DFT results

We ran MACE-MPA-0 (machine-learned potential) on MnWV4 in F-43m (remark: without LO-TO splitting) and found that its highest zone-center phonon frequency is 216 cm⁻¹. When cubic Zn₂P (zinc phosphide) in Fm-3m, cubic is calculated with HSE06 (remark: without LO-TO splitting), the highest zone-center phonon frequency is 166 cm⁻¹. We ran PBEsol on rhombohedral Mg₂HgZnTe₄ (magnesium mercury zinc telluride) in R3m, rhombohedral (remark: without LO-TO splitting) and found that its highest zone-center phonon frequency is 275 cm⁻¹. We ran HSE06 on tetragonal intermetallic Ag₂Pt₃Zn in P4/mmm, tetragonal (remark: without LO-TO splitting) and found that its highest zone-center phonon frequency is 215 cm⁻¹. When monoclinic tungsten trioxide in P2₁/c, monoclinic (under uniaxial strain of +1% in the [010] direction) is calculated with PBEsol (remark: doubtful: the cells may differ in a second way, such as a distortion that only some of them made, so their differences needn't come from the stated change; without LO-TO splitting), the highest zone-center phonon frequency is 1064 cm⁻¹. When tetragonal InKH₂F₄ in I422, tetragonal is calculated with HSE06 (remark: without LO-TO splitting), the highest zone-center phonon frequency is 1328 cm⁻¹. We ran HSEsol on tetragonal intermetallic Co₃InAl₂ in P4/mmm, tetragonal (remark: without LO-TO splitting) and found that its highest zone-center phonon frequency is 435 cm⁻¹. When MoNi4 in I4/m (+3% biaxial strain in the (001) plane) is calculated with SevenNet-0 (machine-learned potential) (remark: without LO-TO splitting), the highest zone-center phonon frequency is 240 cm⁻¹.